Q: What does r²SCAN give for Ni substituting for Ru at the Σ3 (111)[1-10] symmetric tilt grain boundary in CsCl-type RuAl (6.49 solute atoms per nm²) (remark: the solute's site lies off the boundary plane)?
A: The nearest-neighbor Ni-Ru distance (shortest) is 2.30 Å, the nearest-neighbor Ni-Al distance (shortest) is 2.43 Å, the Bader charge on the nickel solute is -1.22 e and the normal expansion relative to the clean grain boundary is -0.18 Å.

Task: estimate the r²SCAN result for Ni at the (112̄2)[11̄00] symmetric tilt boundary in hexagonal close-packed Ru (occupying Ru lattice sites, 1.06 solutes per nm²).
Answer: nearest-neighbor Ni-Ru distance (shortest) 2.50 Å, Bader charge on the nickel solute 0.00 e and normal expansion relative to the clean grain boundary -0.02 Å